Relaxed structures from a DFT study of the aqueous cleavage of the Si-Si bond of Si(SiH3)2F-SiH3 (a cluster model of silicon) by OH⁻ with N(CH3)4⁺; 3 further explicit waters, its parts already together

They can include metastable forms and fragments. Learned potentials proposed many of the starting structures.

The products' complex (4 C, 1 F, 28 H, 1 N, 4 O and 4 Si atoms, singlet), relaxed in B3LYP-D4 in a continuum of water:
42
pbc="F F F"
F 0.34 0.586 1.836
Si 0.664 -1.007 2.164
Si 2.815 -1.405 1.256
Si 0.694 -1.068 4.53
Si 2.423 2.868 1.194
O -0.445 -1.949 1.524
C -1.463 1.621 -0.834
N -0.733 1.166 -2.063
C -1.709 0.573 -3.033
C -0.042 2.335 -2.697
C 0.284 0.132 -1.684
O -0.115 -3.388 -0.65
O -2.946 -1.263 1.081
O -2.773 -2.715 -1.325
H 3.854 -0.51 1.835
H 3.225 -2.808 1.552
H 2.837 -1.236 -0.224
H 1.676 -0.105 5.104
H 1.066 -2.426 5.016
H -0.645 -0.739 5.098
H 2.65 2.378 2.573
H 1.055 3.424 1.065
H 3.406 3.943 0.898
H 2.615 1.767 0.222
H -0.734 2.046 -0.135
H -1.959 0.755 -0.384
H -2.2 2.377 -1.13
H -1.161 0.255 -3.928
H -2.452 1.337 -3.291
H -2.193 -0.288 -2.556
H 0.492 1.982 -3.587
H 0.662 2.758 -1.971
H -0.799 3.078 -2.974
H 0.788 -0.212 -2.595
H 1.005 0.59 -0.999
H -0.23 -0.701 -1.193
H -0.188 -2.825 0.183
H 0.515 -2.918 -1.216
H -1.998 -1.508 1.313
H -3.492 -1.714 1.742
H -1.839 -2.998 -1.204
H -2.949 -2.191 -0.512

An intermediate (4 C, 1 F, 28 H, 1 N, 4 O and 4 Si atoms, singlet), relaxed in B3LYP-D4 in a continuum of water:
42
pbc="F F F"
F 3.783 0.791 0.395
Si 2.476 -0.501 0.788
Si 2.378 -0.817 -1.539
Si 4.211 -1.589 1.948
Si 1.37 1.286 1.837
O -1.905 -1.218 3.857
C -1.522 -0.134 -2.542
N -1.938 1.261 -2.185
C -0.941 1.852 -1.236
C -3.289 1.229 -1.535
C -2.001 2.096 -3.428
O -1.516 -1.462 1.154
O 1.162 -1.704 1.235
O 0.868 -1.834 3.984
H 1.404 -1.856 -1.986
H 2.019 0.441 -2.253
H 3.711 -1.229 -2.07
H 3.847 -2.93 2.496
H 5.408 -1.795 1.081
H 4.676 -0.772 3.108
H 2.15 1.745 3.023
H 1.274 2.461 0.924
H -0.012 1.005 2.317
H -2.481 -1.944 4.14
H -0.544 -0.089 -3.034
H -2.272 -0.558 -3.22
H -1.458 -0.726 -1.623
H -1.254 2.874 -0.991
H 0.042 1.856 -1.719
H -0.916 1.235 -0.331
H -4.006 0.799 -2.244
H -3.575 2.256 -1.275
H -3.227 0.611 -0.632
H -1.004 2.113 -3.885
H -2.312 3.11 -3.15
H -2.729 1.646 -4.113
H -1.758 -0.647 0.689
H -1.849 -1.305 2.872
H -0.521 -1.496 1.124
H 1.333 -2.608 0.929
H -0.087 -1.63 4.08
H 1.002 -1.824 3.007

The reactants' complex (4 C, 1 F, 28 H, 1 N, 4 O and 4 Si atoms, singlet), relaxed in B3LYP-D4 in a continuum of water:
42
pbc="F F F"
F 0.394 3.478 -3.838
Si -0.212 2.389 -2.699
Si -1.072 0.65 -4.016
Si 1.686 1.853 -1.435
Si -1.826 3.681 -1.582
O -2.059 1.159 1.253
C 0.611 -2.465 -0.041
N 1.254 -2.223 1.291
C 2.74 -2.375 1.161
C 0.934 -0.834 1.756
C 0.733 -3.216 2.285
O -0.151 2.368 2.575
O -2.848 -1.241 1.982
O -1.12 0.726 -1.048
H -2.55 0.556 -3.885
H -0.482 -0.659 -3.628
H -0.763 0.872 -5.458
H 1.957 0.392 -1.463
H 2.896 2.547 -1.963
H 1.518 2.265 -0.017
H -2.029 4.969 -2.303
H -3.136 2.983 -1.513
H -1.394 4.003 -0.196
H -2.827 1.74 1.155
H 0.846 -3.487 -0.362
H 1.012 -1.738 -0.757
H -0.472 -2.338 0.068
H 3.195 -2.195 2.143
H 3.101 -1.641 0.432
H 2.958 -3.394 0.82
H -0.153 -0.733 1.833
H 1.404 -0.677 2.734
H 1.33 -0.122 1.025
H -0.353 -3.088 2.368
H 0.974 -4.224 1.93
H 1.214 -3.025 3.252
H -0.896 1.915 2.058
H 0.55 2.507 1.921
H -2.546 -0.316 1.7
H -2.233 -1.845 1.541
H -1.506 0.918 -0.091
H -0.681 -0.133 -0.987
